Calculated properties

formula  symmetry  theory  result
InCo2La2  Pbam  DFT-r2SCAN  indium 5s occupation number per atom 1.2; mean energy of the filled indium 5s states measured from the Fermi level -5.44 eV; indium 5p occupation number per atom 2.2; mean energy of the filled indium 5p states measured from the Fermi level -1.59 eV
Co-åkermanite (CoCa2Si2O7)  -  r2SCAN+U  cobalt 3d occupation number per atom 7.2; centre of gravity of the occupied Co 3d states with respect to the top of the valence band -2.27 eV; silicon 3p occupation number per atom 0.9; centre of gravity of the occupied Si 3p states with respect to the top of the valence band -5.06 eV; oxygen 2p occupation number per atom 5.2; centre of gravity of the occupied O 2p states with respect to the top of the valence band -3.56 eV
PdMnHf2  Fm-3m  DFT-r2SCAN  hafnium 5d occupation number per atom 3.0; mean energy of the filled hafnium 5d states measured from the Fermi level -2.49 eV; manganese 3d occupation number per atom 6.0; mean energy of the filled manganese 3d states measured from the Fermi level -1.25 eV; palladium 4d occupation number per atom 9.1; mean energy of the filled palladium 4d states measured from the Fermi level -4.42 eV
SnRu5Sc4  P4/mmm  DFT-r2SCAN  scandium 3d occupation number per atom 1.8; mean energy of the filled scandium 3d states measured from the Fermi level -1.81 eV; ruthenium 4d occupation number per atom 7.6; mean energy of the filled ruthenium 4d states measured from the Fermi level -1.71 eV; tin 5s occupation number per atom 1.2; mean energy of the filled tin 5s states measured from the Fermi level -8.38 eV